PBEsol predicts that Rb₂TeSe₂ (Cmc2₁) (remark: doubtful) has a ⟨ε_∞⟩ of 10.90 and a long-wavelength index of refraction (isotropic average) of 3.302.
r2SCAN gives a Cd_{Sb} center (5-fold site) in La₂PtNi₄Sb₃ (C222) (1 in 9) an average DOS within approximately ±0.4 eV of the Fermi level of 0.676 states/eV per atom.
LAK gives Fe substituting for Li in ferroelectric LiTaO3 (R3c) (1 in 8) a net magnetic moment of the simulation cell (spin only) of 3 μ_B and a highest spin magnetic moment among all atomic sites of 3.436 μ_B.
r2SCAN gives Sc₂SnO₂ (I4/mmm) a volume of 17.1 Å3/atom.
PBEsol predicts that Ge substituting for W in wolframite-type MgWO4 (P2/c) (1 in 8) has a net magnetic moment of the simulation cell (spin only) of 2 μ_B and a highest spin magnetic moment among all atomic sites of 0.537 μ_B.
GAM gives a neutral Hᵢ center in Au₄Al₃ (I4/mmm) (35-atom cell, from the pure elements) (remark: doubtful: it includes the strain energy of another functional's geometry) an E_f of 1.99 eV.
HSE06 gives CsRbCdSnTe4 (I222) a volume of 39.5 Å3/atom.
WC gives Sc₄SeS₂ (R3̄m) an average DOS within approximately ±0.4 eV of the Fermi level of 0.656 states/eV per atom.
r2SCAN gives Pb substituting for Mg (site 3 of 4) in Mg4Pd5Sn6 (Cm) (1 in 12) an average DOS within approximately ±0.4 eV of the Fermi level of 0.374 states/eV per atom.
r2SCAN gives a Ta_{Hf} center in HfGeO₄ (hafnium germanate) (C2/c) (1 in 4) a computed width of the largest electronic gap close to E_F of 3.548 eV and a computed energy gap between occupied and unoccupied states of 1.020 eV.
r2SCAN gives the (110) surface of NaBa2O6I (Fm-3m) (5.9 Å film) a valence band maximum below the vacuum level of 5.66 eV.
HSE03 predicts that the (100) facet of AgZn₂BO₄ (I4̄2m) (9.5 Å film) has a conduction band minimum below the vacuum level of 5.25 eV.
PBEsol predicts that substitutional B on the Zn site in perovskite zinc metagermanate (Pnma, #62) (on 1 of 8 sublattice sites) has a substitution energy E_sub of 0.57 eV.
MACE-MPA-0 (machine-learned potential) gives Sr₃Cu₂O₅ (Immm) an E_f of -2.08 eV per atom.
r2SCAN gives a neutral V_{Sc} center (site 2 of 2) in ScAl₂N₃ (P3m1) (48-atom cell) a computed width of the largest electronic gap close to E_F of 1.266 eV and a computed energy gap between occupied and unoccupied states of 0.629 eV.
r2SCAN gives the (010) facet of In₃SbS₆ (P2₁/m) (5.8 Å film) a specific surface energy of 0.62 J m-2.